Simulation summary

H in place of one Si atom in the top plane of the Mo/Si-terminated tetragonal MoSi2(110) surface, H sits at the side of the vacancy, whose formation is included; RPBE on rescaled rev-vdW-DF2 geometries (remark: the same calculation in rev-vdW-DF2 missed its lab check on pure metals); substitution energy (H taken from gaseous ½ H2, Si returned to solid Si) 0.98 eV; segregation energy (from the like site 4.5 Å deep, negative if this site is favored) -1.31 eV
substitutional Ta at a top-layer Al site of the Al-terminated NiAl(100) surface; RPBE on rescaled rev-vdW-DF2 geometries (remark: the same calculation in rev-vdW-DF2 missed its lab check on pure metals; the clean slab may be magnetic); substitution energy (Ta taken from solid Ta, Al returned to solid Al) 1.50 eV
ferromagnetic Ni(111) with one Ni atom at a depth of 2.0 Å replaced by Zr; BEEF-vdW on rescaled rev-vdW-DF2 geometries (remark: the same calculation in rev-vdW-DF2 missed its lab check on pure metals); substitution energy (Zr taken from solid Zr, Ni returned to ferromagnetic solid Ni) -1.20 eV; segregation energy (from the like site 4.0 Å deep, negative if this site is favored) -0.33 eV
substitutional As at the Ti site 0.8 Å below the Si/Ti-terminated TiSi(210) surface, axes b < c < a, As relaxes off the site; rev-vdW-DF2 (remark: this method missed its lab check on pure metals); substitution energy (As taken from gaseous AsH3 minus 3/2 H2, Ti returned to solid Ti) 1.52 eV; segregation energy (from the like site 5.1 Å deep, negative if this site is favored) -1.52 eV
H_Ni in the outermost plane of δ-Ni₂Si(100) (Ni termination), b < a < c, H at the edge of the vacancy, including the vacancy formation energy; rev-vdW-DF2 (remark: this method missed its lab check on pure metals; the clean slab may be magnetic); substitution energy (H taken from gaseous ½ H2, Ni returned to ferromagnetic solid Ni) 0.26 eV
Nb-site Mg in amorphous NbN, site average; PBEsol on r2SCAN geometries (remark: not checked against measurements; a learned potential made the glass); substitution energy (against bulk Mg and bulk Nb) 0.74 eV
Al in place of one N atom 2.1 Å below the TiN(100) surface; BEEF-vdW on rescaled rev-vdW-DF2 geometries (remark: the same calculation in rev-vdW-DF2 missed its lab check on pure metals; metastable, as a structure with a displaced host atom lies over 1 eV lower); substitution energy (Al taken from solid Al, N returned to gaseous NH3 minus 3/2 H2) 7.23 eV
substitutional Zr at a top-layer Al site of the Al-terminated Al₃Ti(110) surface; rev-vdW-DF2 (remark: this method missed its lab check on pure metals); substitution energy (Zr taken from solid Zr, Al returned to solid Al) 1.09 eV; segregation energy (from the like site 5.4 Å deep, negative if this site is favored) -0.11 eV
single Zr_Mo defect on a site 2.3 Å under the stepped (321) surface of Mo; rev-vdW-DF2 (remark: this method missed its lab check on pure metals; run without spin, though it may be magnetic); substitution energy (Zr taken from solid Zr, Mo returned to solid Mo) -0.18 eV; segregation energy (from the like site 4.0 Å deep, negative if this site is favored) 0.03 eV
Nb-doped Cu(111) (one substitutional dopant, site 2.1 Å below the surface); rev-vdW-DF2 (remark: this method missed its lab check on pure metals); substitution energy (Nb taken from solid Nb, Cu returned to solid Cu) 1.26 eV; segregation energy (from the like site 4.1 Å deep, negative if this site is favored) 0.03 eV
Zn-doped Ti(0001) (one substitutional dopant, site 2.2 Å below the surface); rev-vdW-DF2 (remark: this method missed its lab check on pure metals; magnetic, but relaxed without spin); substitution energy (Zn taken from solid Zn, Ti returned to solid Ti) -0.23 eV; segregation energy (from the like site 4.5 Å deep, negative if this site is favored) 0.18 eV
S in place of one N atom 0.8 Å below the N-terminated ε-TaN(10-11) surface, S relaxes off the site; r2SCAN+rVV10 on rescaled rev-vdW-DF2 geometries (remark: the same calculation in rev-vdW-DF2 missed its lab check on pure metals); substitution energy (S taken from gaseous H2S minus H2, N returned to gaseous NH3 minus 3/2 H2) -0.61 eV; segregation energy (from the like site 4.8 Å deep, negative if this site is favored) -3.51 eV
substitutional S at the Si site 3.3 Å below the Ni/Si-terminated NiSi(010) surface, unit cell with b < a < c; r2SCAN+rVV10 on rescaled rev-vdW-DF2 geometries (remark: the same calculation in rev-vdW-DF2 missed its lab check on pure metals); substitution energy (S taken from gaseous H2S minus H2, Si returned to solid Si) 1.04 eV; segregation energy (from the like site 5.0 Å deep, negative if this site is favored) 0.04 eV
Si-terminated ZrSi₂(021) surface with one Si atom at 5.3 Å depth replaced by H, axes c < a < b, H sits at the side of the vacancy, whose formation is included; r2SCAN+rVV10 on rescaled rev-vdW-DF2 geometries (remark: the same calculation in rev-vdW-DF2 missed its lab check on pure metals); substitution energy (H taken from gaseous ½ H2, Si returned to solid Si) 2.15 eV
H in place of one Ir atom 4.6 Å below the stepped Ir(211) surface, H sits at the side of the vacancy, whose formation is included; rev-vdW-DF2 (remark: this method missed its lab check on pure metals); substitution energy (H taken from gaseous ½ H2, Ir returned to solid Ir) 2.05 eV
Ti_Co in CoSi₂(110) (Co/Si-terminated, site depth 1.9 Å), relaxed Ti position: off-site; RPBE on rescaled rev-vdW-DF2 geometries (remark: the same calculation in rev-vdW-DF2 missed its lab check on pure metals; metastable, as the impurity lies lower away from the site); substitution energy (Ti taken from solid Ti, Co returned to ferromagnetic solid Co) 1.31 eV